First-principles data

ZrIr2 (Fd-3m), compare: structure / RPBE against the same structure / DFT-RPBE total energy minus that of the lower structure reported for this attempt 96 meV/atom
monoclinic monocalcium aluminate (CaAl2O4) (P21/m, no. 11), compare: structure / RPBE against the same structure / DFT-RPBE total energy minus that of the lower structure reported for this attempt -7 meV/atom